Hf1 O6 Sn2 (space group P3̄1m), +1.2% uniaxial strain along [0001]; r²SCAN; ⟨ε⊥⟩ -0.336 %
Hf3ZrTi2Au3Cu3 (space group Cmm2), -1.2% uniaxial strain along [001]; HISS; V/N 17.3 A^3/atom
ordered InAl₀.₅Ga₀.₅Se₃ (space group P1); TPSS (remark: doubtful: it includes the strain energy of another functional's geometry); E_f -0.63 eV/atom
Sc3Co2Ga (space group P4/mmm); HSE06; S-wave velocity of the polycrystalline material 3.709 km/s; Debye temperature from elastic constants 470.2 K
Cu2 La1 Ni3 (space group P6/mmm), -1.2% biaxial strain in the (0001) plane; PET-OMat-S (machine-learned potential); V/N 14.5 A^3/atom
C1 Si6 Sn1 (space group P3m1), at 15 GPa; PET-MAD-S 1.6 (machine-learned potential); V/N 16.7 A^3/atom
Cl6 In1 Mg1 Tl1 (space group P312); TASK; calculated Eg 5.01 eV
ordered ZrSiSe₀.₇₅S₀.₂₅ (space group I4mm); r²SCAN; S-wave velocity of the polycrystalline material 3.454 km/s; Debye temperature from elastic constants 427.9 K
Hf1 S1 Se5 Zr2 (space group Cm); LDA; reciprocal of the direction-averaged inverse hole effective mass 0.256 m_e
Be1 Cd3 Se3 Te1 (space group R3m); MACE-MPA-0+D3(BJ) (machine-learned potential); S-wave velocity of the polycrystalline material 1.713 km/s; Debye temperature from elastic constants 192.4 K
Cu2 V1 W1 (space group Cmmm); r²SCAN; E_f 0.26 eV/atom
ordered Fe₂As₀.₅P₀.₅ (space group Imma); PET-OMat-S (machine-learned potential) (remark: not the ground state); lowest zone-centre optic mode frequency (negative when imaginary) 89.26 cm-1